{"compound": "ThZrTiO6", "space_group": "Cm", "method": "r²SCAN+rVV10", "remark": "doubtful", "conduction-band effective mass [m0]": 3.75}
{"compound": "CuAlTe2", "space_group": "Pmn2_1, orthorhombic", "method": "B1WC", "remark": "doubtful", "calculated band-gap energy [eV]": 1.07, "observed": "CuAlTe2 (I-42d): band gap 2.06 eV"}